Task: estimate the r2SCAN result for AgCuVO₄ [Pnma].
Answer: mean on site force constant (Ag) 68 N/m, mean on site force constant (Cu) 174 N/m, mean on site force constant (V) 690 N/m and mean on site force constant (O) 218 N/m

Task: estimate the r2SCAN+rVV10 result for K₄OBr₂ [I4/mmm].
Answer: mean on site force constant (K) 37 N/m, mean on site force constant (O) 85 N/m and mean on site force constant (Br) 22 N/m

Task: estimate the r2SCAN result for Cu2O [I41/amd].
Answer: mean on site force constant (Cu) 137 N/m and mean on site force constant (O) 218 N/m

Q: What does r2SCAN give for LiGaAs₂O₇ [C2]?
A: The mean on site force constant (Li) is 44 N/m, the mean on site force constant (Ga) is 270 N/m, the mean on site force constant (As) is 781 N/m and the mean on site force constant (O) is 292 N/m.

Q: What does r2SCAN give for BaSn(OH)₆ (barium stannate trihydrate) [P2₁/c]?
A: The mean on site force constant (Ba) is 102 N/m, the mean on site force constant (Sn) is 457 N/m, the mean on site force constant (O) is 365 N/m and the mean on site force constant (H) is 262 N/m.

Q: What does r2SCAN+rVV10 give for ZnGeF₄ [C2/c]?
A: The mean on site force constant (Zn) is 179 N/m, the mean on site force constant (Ge) is 161 N/m and the mean on site force constant (F) is 94 N/m.

Q: What does r2SCAN+U give for Ni₄TiGeO₈ [F4̄3m]?
A: The mean on site force constant (Ni) is 214 N/m, the mean on site force constant (Ti) is 506 N/m, the mean on site force constant (Ge) is 495 N/m and the mean on site force constant (O) is 226 N/m.

Q: What does r2SCAN give for RbReO4 [I41/a]?
A: The mean on site force constant (Rb) is 37 N/m, the mean on site force constant (Re) is 1269 N/m and the mean on site force constant (O) is 305 N/m.

Q: What does r2SCAN give for half-Heusler ZrPdPb [F-43m]?
A: The mean on site force constant (Zr) is 141 N/m, the mean on site force constant (Pd) is 146 N/m and the mean on site force constant (Pb) is 145 N/m.

Q: What does r2SCAN+U give for Fe₂O₃ (diiron trioxide) [Pna2₁]?
A: The mean on site force constant (Fe) is 266 N/m and the mean on site force constant (O) is 205 N/m.

Q: What does r2SCAN give for Rb₂NaRhH₆ [P3̄m1]?
A: The mean on site force constant (Rb) is 29 N/m, the mean on site force constant (Na) is 53 N/m, the mean on site force constant (Rh) is 431 N/m and the mean on site force constant (H) is 75 N/m.

Q: What does r2SCAN give for YSc₂N₃ [Immm]?
A: The mean on site force constant (Y) is 265 N/m, the mean on site force constant (Sc) is 199 N/m and the mean on site force constant (N) is 172 N/m.

Task: estimate the r2SCAN result for Mo₂C (molybdenum hemicarbide) [Pbcn].
Answer: mean on site force constant (Mo) 250 N/m and mean on site force constant (C) 271 N/m

Q: What does r2SCAN give for AgSnO(PO₄) [C2/c]?
A: The mean on site force constant (Ag) is 81 N/m, the mean on site force constant (Sn) is 423 N/m, the mean on site force constant (P) is 937 N/m and the mean on site force constant (O) is 309 N/m.

Q: What does r2SCAN+rVV10 give for K2SiAs2 [Ibam]?
A: The mean on site force constant (K) is 29 N/m, the mean on site force constant (Si) is 198 N/m and the mean on site force constant (As) is 120 N/m.

Task: estimate the r2SCAN result for KGa(SO₄)₂ (potassium gallium sulfate) [C2/m].
Answer: mean on site force constant (K) 33 N/m, mean on site force constant (Ga) 276 N/m, mean on site force constant (S) 1259 N/m and mean on site force constant (O) 381 N/m

Task: estimate the r2SCAN result for Sc₂GeSe [R3̄m].
Answer: mean on site force constant (Sc) 108 N/m, mean on site force constant (Ge) 142 N/m and mean on site force constant (Se) 100 N/m

Q: What does r2SCAN+rVV10 give for Se2S [P21]?
A: The mean on site force constant (Se) is 117 N/m and the mean on site force constant (S) is 124 N/m.

Q: What does r2SCAN+rVV10 give for CrTeSe4 [C2/m]?
A: The mean on site force constant (Cr) is 161 N/m, the mean on site force constant (Te) is 146 N/m and the mean on site force constant (Se) is 97 N/m.

Q: What does r2SCAN+rVV10 give for Mg₂Al₂S₅ [P3̄m1]?
A: The mean on site force constant (Mg) is 94 N/m, the mean on site force constant (Al) is 203 N/m and the mean on site force constant (S) is 142 N/m.

Q: What does r2SCAN+rVV10 give for Ca2SnS4 [Cmmm]?
A: The mean on site force constant (Ca) is 96 N/m, the mean on site force constant (Sn) is 159 N/m and the mean on site force constant (S) is 109 N/m.

Q: What does r2SCAN give for Cu₂CdGeSe₂S₂ [C2]?
A: The mean on site force constant (Cu) is 61 N/m, the mean on site force constant (Cd) is 86 N/m, the mean on site force constant (Ge) is 207 N/m, the mean on site force constant (Se) is 133 N/m and the mean on site force constant (S) is 147 N/m.

Q: What does r2SCAN give for BaTiTeO₆ [P3̄1c]?
A: The mean on site force constant (Ba) is 82 N/m, the mean on site force constant (Ti) is 360 N/m, the mean on site force constant (Te) is 734 N/m and the mean on site force constant (O) is 224 N/m.

Task: estimate the r2SCAN+rVV10 result for RbAuI₃ [C2/m].
Answer: mean on site force constant (Rb) 15 N/m, mean on site force constant (Au) 125 N/m and mean on site force constant (I) 58 N/m